Cu GB diffusion, Σ5 (001) twist boundary in fcc Rh / RPBE (remark: the same calculation in r2SCAN missed its lab check; may depend on the cell's width) / Cu interstitial/interstitialcy migration energy, [310] direction 0.61 eV / Cu interstitial/interstitialcy migration energy, [-130] direction 0.61 eV